{"formula": "YGaAlN₃", "sg": "P3m1, no. 156", "xc": "PBE", "E_f [eV per atom]": -0.78}